Within r2SCAN, an O atom (bonded to 2 In and 2 Ga; 3.60 Å from the defect) at an O vacancy (charge +2; the missing O was bonded to 1 In and 2 Ga; nearest metals Ga at 1.8 Å, In at 2.3 Å, Ga at 2.7 Å, Ga at 2.8 Å and In at 3.2 Å) in amorphous In-Ga mixed oxide with a molar In-to-Ga ratio of 1:1 (remark: not checked against measurements; a learned potential made the glass; includes a lasting rearrangement of the glass; without the cell's charged background, about 0.2 eV higher per unit of positive charge; with the core hole its sign may differ) is found to have an initial-state oxygen 1s core-electron binding energy minus its mean value in the film without defects of 0.17 eV and an initial-state O 1s core-level shift (CLS) from the same atom's binding energy in the pristine structure of 0.03 eV.
Within r2SCAN-D4//ωB97X-D3(BJ), the unimolecular decomposition of CClBr2I(g) to CClBrI(g) and Br(g) (remark: not checked against measurements) is found to have a bond dissociation energy (BDE) at 0 K of 2.06 eV.
The reaction [C4H3S]* + Ru(tmm)(CO)3 → [C4H3S]Ru(tmm)(CO)2* + CO (Ru(tmm)(CO)3 = tricarbonyl(trimethylenemethane)ruthenium) at a full inhibitor layer of thiophene (bound by thiophene → C4H3S* + ½ H2; 3.9 per nm²) on bare TiN(100) (1.78 nm² cell, gas at 10 Pa) was studied in transition-state theory on optB88-vdW//r2SCAN+rVV10 (remark: not checked against measurements; with estimated vibrations), where its Arrhenius activation energy referenced to the adsorbed state at 250 °C equals 1.78 eV, its log10[k(250 °C)/s⁻¹] for the adsorbed precursor state reacting equals -4.1, its log kb (base 10, backward reaction, s⁻¹) at 250 °C equals 9.6 and its lg of the reactive collision probability at the surface at 250 °C equals -15.0.
Within a collision-limit estimate on r2SCAN-D4//PBE0-D3(BJ), the gas-phase reaction AlCl2(hmds) → AlCl2 + hmds (hmds: bis(trimethylsilyl)amido) (remark: not checked against measurements) is found to have an upper-bound log10 k(p→∞) at 200 °C, with k in s⁻¹ of -28.3, an upper-bound log10 k(p→∞) at 300 °C, with k in s⁻¹ of -19.8 and an upper-bound log10 k(p→∞) at 400 °C, with k in s⁻¹ of -13.8.